Within r2SCAN, magnesium iron oxide (MgFeO3) in R3, no. 146 is found to have a density of 4.36 g/cm³ and a cohesive energy of 5.01 eV/atom.
Rb2SiI6 in P63mc, no. 186 was studied in r2SCAN+rVV10, where its density equals 4.51 g/cm³, its energy above competing phases equals 99 meV/atom and its cohesive energy equals 2.57 eV/atom.
Sb2O5 in C2/c, no. 15 was studied in r2SCAN+rVV10, where its density equals 6.73 g/cm³, its energy above competing phases equals -137 meV/atom and its cohesive energy equals 4.33 eV/atom. In experiments on Sb2O5 (C2/c), the density is 6.7 g/cm³ and the cohesive energy is 4.2 eV per atom.
Within r2SCAN, manganese nickel copper germanide (MnNiCuGe) in F-43m, no. 216 is found to have a density of 8.31 g/cm³, an energy above competing phases of 94 meV/atom, a cohesive energy of 4.06 eV/atom and a states at Fermi level of 0.34 per eV per atom.
barium zirconium telluride (BaZrTe3) in Cmcm, no. 63 was studied in r2SCAN+rVV10, where its density equals 6.04 g/cm³, its cohesive energy equals 4.60 eV/atom and its states at Fermi level equals 0.02 per eV per atom.
Within r2SCAN, Co3Se2 in C2 is found to have a density of 6.84 g/cm³, a cohesive energy of 3.83 eV/atom and a states at Fermi level of 0.365 per eV per atom.
tantalum selenide (TaSe2) in P63/mmc, no. 194 was studied in PBE, where its density equals 7.53 g/cm³, its energy above competing phases equals -69 meV/atom, its cohesive energy equals 5.28 eV/atom and its states at Fermi level equals 0.90 per eV per atom. Experiment gives TaSe2 (P63/mmc) a density of 8.66 g/cm³ (2H).
Within r2SCAN, tungsten rhenium carbide (W2Re4C3) in Pbcn, no. 60 is found to have a density of 17.60 g/cm³, an energy above competing phases of 328 meV/atom, a cohesive energy of 7.44 eV/atom and a states at Fermi level of 0.52 per eV per atom.
Cs2Mn7As4Te2 in Fmm2 was studied in r2SCAN+rVV10, where its density equals 5.18 g/cm³, its energy above competing phases equals 11 meV/atom and its cohesive energy equals 3.52 eV/atom.
sodium iron fluoride (Na2FeF4) in Pbam, no. 55 was studied in r2SCAN+U, where its density equals 3.43 g/cm³ and its energy above competing phases equals -9 meV/atom.
Within r2SCAN, the Sn-Bi compound SnBi2 in R-3m, no. 166 is found to have a density of 7.66 g/cm³, an energy above competing phases of 57 meV/atom, a cohesive energy of 2.55 eV/atom and a states at Fermi level of 0.10 per eV per atom.
Within PBE, TiV2Al in Fm-3m is found to have a density of 4.83 g/cm³, an energy above competing phases of 117 meV/atom, a cohesive energy of 4.96 eV/atom and a states at Fermi level of 1.92 per eV per atom.
lithium technetium bromide (Li2TcBr6) in P312, no. 149 was studied in r2SCAN+rVV10, where its density equals 4.39 g/cm³, its energy above competing phases equals 11 meV/atom and its cohesive energy equals 3.16 eV/atom.
RuOCl2 in Cmmm was studied in PBE, where its density equals 3.39 g/cm³, its energy above competing phases equals -66 meV/atom, its cohesive energy equals 3.97 eV/atom and its states at Fermi level equals 0.26 per eV per atom.
Within r2SCAN, potassium nickel arsenide (K2NiAs2) in Cmcm, no. 63 is found to have a density of 3.40 g/cm³, an energy above competing phases of 16 meV/atom and a cohesive energy of 2.94 eV/atom.
indium chromium selenide (InCrSe3) in P-3m1, no. 164 was studied in r2SCAN+rVV10, where its density equals 5.47 g/cm³ and its cohesive energy equals 3.59 eV/atom.